First-principles data

Task: estimate the r²SCAN+rVV10 result for polar orthorhombic HfO2 (space group Pca2₁) ((011) film, εxx = εyy = +3%).
Answer: mean Bader charge of Hf 2.73 e and mean Bader charge of O -1.37 e

Task: estimate the r²SCAN+rVV10 result for polar orthorhombic (Pca21) Hf0.5Zr0.5O2 ((011) film at -2% biaxial strain, one quasi-random Hf16Zr16O64 cell).
Answer: mean Bader charge of Hf 2.73 e, mean Bader charge of Zr 2.69 e and mean Bader charge of O -1.35 e